Computed values

formula; method; remark; result
BN/GeSe bilayer; r2SCAN+rVV10 with HSE06 band edges; this method failed a lab check: barrier for holes; valence band offset Ev(GeSe) − Ev(BN) 1.76 eV
WS2/MoTe2 bilayer; r2SCAN+rVV10 with HSE06 band edges; this method failed a lab check: barrier for holes; valence band offset Ev(MoTe2) − Ev(WS2) 0.738 eV